{"formula": "vacancy-ordered double perovskite Rb2TeCl6", "xc": "r2SCAN+rVV10", "m_e* [mₑ]": 0.58}